Crystal	Space group	System	Theory	Remark	Result
Zn4Sc5La	P4/mmm	(101) facet, 13.1 Å thick film	LDA	-	workfunction 3.68 eV
CuAu3	Pm-3m	Al-on-Au substitution (Al_Au), site fraction 1/24	HSE06	-	density of states N(E) averaged over approximately EF ± 0.4 eV 0.254 states/eV per atom
CuAg4	C2/m	neutral vacant Ag site (Va_Ag), periodic cell with 30 atoms	PBEsol	doubtful: it relaxed to a cell whose proportions differ from the given one's by over 8%	density of states N(E) averaged over approximately EF ± 0.4 eV 0.272 states/eV per atom
SrAuP	P-6m2	(11-20) surface, 6.4 Å film	r²SCAN+SOC	-	E_vac − E_VBM 3.84 eV